Calculated properties

According to r2SCAN meta-GGA, lithium chromate (space group #148) has an electron effective mass m* of 30.00 m_e.